{"compound": "ordered Cd0.5Zn0.5S", "space_group": "P3m1", "system": "(11-20)-oriented surface, 7.9 Å thick layer", "method": "PBE+D3(BJ)", "remark": "doubtful: it includes the strain energy of another functional's geometry", "surface energy [J/m²]": 0.50}
{"compound": "K3P", "space_group": "P63/mmc", "system": "(0001) surface, 15.2 Å film", "method": "PBE+D3", "remark": "doubtful: it includes the strain energy of another functional's geometry", "surface energy [J/m²]": 0.32}
{"compound": "AuCu2Al", "space_group": "Pmmm", "system": "(110) surface, 6.6 Å film", "method": "revPBE", "remark": "doubtful: it includes the strain energy of another functional's geometry", "surface energy [J/m²]": 0.71}
{"compound": "GaInO3", "space_group": "R-3", "system": "(10-11)-oriented surface, 8.6 Å thick layer", "method": "PBE", "remark": "doubtful: it includes the strain energy of another functional's geometry", "surface energy [J/m²]": 1.52}
{"compound": "InCu2LaO4", "space_group": "C2/m", "system": "(010)-oriented surface, 7.3 Å thick layer", "method": "r²SCAN", "surface energy [J/m²]": 0.70}
{"compound": "Co2Ni2Cu", "space_group": "R-3m", "system": "(10-11) surface, 6.4 Å film", "method": "PBEsol", "surface energy [J/m²]": 2.68}
{"compound": "Heusler Pd2LiGe", "space_group": "Fm-3m", "system": "(110)-oriented surface, 6.4 Å thick layer", "method": "PET-OMAD-S (machine-learned potential)", "surface energy [J/m²]": 0.91}
{"compound": "ordered Zr0.5Ti0.5Si2", "space_group": "F222", "system": "(110)-oriented surface, 8.5 Å thick layer", "method": "WC", "remark": "doubtful: it includes the strain energy of another functional's geometry", "surface energy [J/m²]": 2.30}